Compound	Space group	System	Functional	Remark	Result
tetragonal Ga4PAs3	P-4m2, tetragonal	neutral P vacancy defect, 32-atom supercell	r2SCAN	doubtful	net spin magnetic moment per cell 0.333 Bohr magnetons; largest local magnetic moment (spin contribution) 0.041 Bohr magnetons
InGa3BP5	R3m	(11-20) surface, 5.7 Å film	HSE06	doubtful: the cells may differ in a second way, such as a distortion that only some of them made, so their differences needn't come from the stated change	calculated minimum direct energy gap 0.851 eV
Ru4FeIr4	I4/mmm	(101) surface, 10.2 Å film	HSE06	doubtful: it includes the strain energy of another functional's geometry	γ_surf 3.23 J m-2
orthorhombic In5GaP5Sb	Pmm2, orthorhombic	neutral P vacancy defect (site 4 of 5), 24-atom supercell	MS1	doubtful	net spin magnetic moment per cell 0.481 Bohr magnetons; largest local magnetic moment (spin contribution) 0.064 Bohr magnetons